First-principles data

SevenNet-l3i5 (machine-learned potential) predicts that Ba2CuO2F (space group R-3m) (-1% biaxial strain in the (0001) plane) has an energy relative to the unstrained cell of 0.882 meV/atom and a mean in-plane stress, positive in tension of -0.635 GPa. GW (G0W0 from r2SCAN) predicts that SnSi3 (space group Pmmn) (-2.25% biaxial strain in the (010) plane) (remark: doubtful) has a calculated band gap of 0.62 eV. HISS gives Cu3AlS4 (space group I-42m) (+0.75% uniaxial strain along [001]) a volume of 17.9 Å³ per atom. PBEsol predicts that GaAl4P2As3 (space group Imm2) (remark: doubtful) has an electron effective mass of 0.37 electron masses. PBEsol gives MgZn3Zr4Rh4 (space group I4mm) a density of states within about 0.4 eV of the Fermi level of 0.609 states/eV per atom. PBEsol gives CaCoF6 (space group R-3m) a density of states within about 0.2 eV of the Fermi level of 0.714 states/eV per atom, a spin polarisation near the Fermi level of -99.97 % and a largest spin moment on one atom of 0.729 μB. BEEF-vdW predicts that BaPtSnGe2 (space group I4mm) has a formation energy of -0.60 eV per atom. M06-HF predicts that LaYMo2N6 (space group Pm) has a calculated smallest direct gap of 7.928 eV. PET-OMAD-S (machine-learned potential) predicts that K2MgSnSe4 (space group I-4) (remark: without LO-TO splitting) has a highest zone-center phonon of 302 cm⁻¹. PBEsol predicts that Y2SeS2 (space group C2/c) has a bulk modulus of 55 GPa. LDA predicts that V3WRu2 (space group P4/mmm) has a volume of 13.2 Å³ per atom. r2SCAN gives GeTe2 (space group P41212) a lowest optical phonon at the zone centre (negative if imaginary) of 27.65 cm⁻¹. HSE06 predicts that SrLi2GeS2Se2 (space group C2) (-1% biaxial strain in the (001) plane) has a calculated smallest direct gap of 2.620 eV. LDA gives Zn4Pt2InAl (space group P-6m2) a density of states within about 0.2 eV of the Fermi level of 0.238 states/eV per atom. LDA predicts that ZrSn3SSe7 (space group P3m1) has a volume of 23.9 Å³ per atom. LDA predicts that Ba2SrCaTa2O9 (space group P-3m1) (remark: doubtful: it includes the strain energy of another functional's geometry) has a formation energy of -3.45 eV per atom.